* V5Mo (space group C2/m), (110) surface, 11.0 Å film: HISS density of states within about 0.2 eV of the Fermi level 0.775 states/eV per atom
* W4Mo3 (space group R3m), (11-20) surface, 11.1 Å film: DFT-r2SCAN density of states within about 0.2 eV of the Fermi level 0.668 states/eV per atom
* Y3Cu4Si2 (space group C2/m), (001) surface, 15.3 Å film: DFT-r2SCAN (remark: doubtful: the cells may differ in a second way, such as a distortion that only some of them made, so their differences needn't come from the stated change) density of states within about 0.2 eV of the Fermi level 0.443 states/eV per atom
* rhombohedral MgVN₂(11-20) surface (space group R-3m, #166), 7.2 Å thick film: DFT-PBEsol density of states within about 0.2 eV of the Fermi level 0.359 states/eV per atom, spin polarisation near the Fermi level 10.27 %, largest spin moment on one atom 0.106 μB
* monoclinic NbW₃Mo₆(010) surface (space group P2₁/m, #11), 8.9 Å thick film: r2SCAN+SOC density of states within about 0.2 eV of the Fermi level 0.701 states/eV per atom
* cubic V₄AgTe₈(001) surface (space group F-43m, #216), 5.4 Å thick film: DFT-HSE06 density of states within about 0.2 eV of the Fermi level 0.318 states/eV per atom, spin polarisation near the Fermi level 28.28 %, largest spin moment on one atom 2.189 μB
* orthorhombic V₃Al(010) surface (space group Cmmm, #65), 6.4 Å thick film: DFT-HSE06 density of states within about 0.2 eV of the Fermi level 0.618 states/eV per atom
* Mn5Ir (space group P-62m), (10-10) surface, 3.8 Å film: DFT-PBEsol (remark: doubtful) density of states within about 0.2 eV of the Fermi level 1.410 states/eV per atom, spin polarisation near the Fermi level 23.02 %, largest spin moment on one atom 2.025 μB
* tetragonal VGa₃(100) surface (space group I4/mmm, #139), 3.7 Å thick film: DFT-PBEsol density of states within about 0.2 eV of the Fermi level 0.923 states/eV per atom, largest spin moment on one atom 1.479 μB
* Mg3Rh2Cu (space group P4/mmm): TASK density of states within about 0.2 eV of the Fermi level 0.296 states/eV per atom
* MgInSnBi, thin film exposing the (110) face, slab thickness of about 7 Å, surface indexed in the ordered cell: DFT-PBEsol density of states within about 0.2 eV of the Fermi level 0.566 states/eV per atom
* tetragonal NiAl₅(110) surface (space group P4/mmm, #123), 7.9 Å thick film: HLE17 (remark: doubtful) density of states within about 0.2 eV of the Fermi level 0.427 states/eV per atom